Calculated properties

[r²SCAN] In1 O3 Sc1 (R3c, rhombohedral), (11-20)-oriented surface, 5.4 Å slab: conduction band minimum below the vacuum level = 4.22 eV
[PET-OMat-S (machine-learned potential)] Cd1 Se1 Te1 Zn1 (R3m, rhombohedral), (11-20)-oriented surface, 6.4 Å slab: γ_surf = 0.26 J/m^2
[GGA-PBE] TaInSe2 (P3m1), neutral In vacancy, 36-atom cell, from the pure elements (remark: doubtful: it includes the strain energy of another functional's geometry): formation enthalpy = 0.50 eV
[DFT-LDA] S1 Se1 Sn2 (Amm2, orthorhombic), 2D slab, 4 layers thick (remark: doubtful): electron band mass = 0.06 m0